Task: estimate the r²SCAN+rVV10 result for orthorhombic BiSbSe3 (#62).
Answer: CBM effective mass 0.43 m0

Task: estimate the r²SCAN+rVV10 result for Cs3KSb2O5 (Cm).
Answer: CBM effective mass 1.70 m0

Q: What does r²SCAN+rVV10 give for CuRb2CsCl5 (#72)?
A: The CBM effective mass is 48.00 m0.

Q: What does r²SCAN give for MgNb2Rh3Sb3 (Cc)?
A: The CBM effective mass is 0.73 m0.

Task: estimate the r²SCAN result for Cd2AgBaF8 (#2).
Answer: CBM effective mass 37.00 m0

Task: estimate the r²SCAN+rVV10 result for RbAgAu2S2 (C2/m).
Answer: CBM effective mass 0.40 m0

Task: estimate the r²SCAN+rVV10 result for Rb3TeS2 (#189).
Answer: CBM effective mass 0.21 m0

Q: What does r²SCAN give for AmLa3Li2Sb2O12 (#1)?
A: The CBM effective mass is 17.00 m0.